Compound, Symmetry, System, Method, Remark, Formation energy [eV per atom]
Sn2Pb2S2SeTe, Pm, 2 + 2 superlattice, DFT-LDA, doubtful: it includes the strain energy of another functional's geometry, -0.44